Simulation summary

- cubic Np3P4 (space group I-43d): r2SCAN mean atomic volume 20 Å^3/atom
- tetragonal AgORb (space group I4/mmm): r2SCAN Rb 4p electron count per atom (filled states) 6.0, mean energy of the filled rubidium 4p states measured from the valence band edge -10.42 eV, Ag 4d electron count per atom (filled states) 9.7, mean energy of the filled silver 4d states measured from the valence band edge -3.30 eV, O 2p electron count per atom (filled states) 5.2, mean energy of the filled oxygen 2p states measured from the valence band edge -2.02 eV
- Ba2SrAs2 (space group P21/c): HSE06 calculated electronic band gap 1.9 eV
- Mn2Ir (space group Pnma): r2SCAN enthalpy of formation -0.4 eV atom⁻¹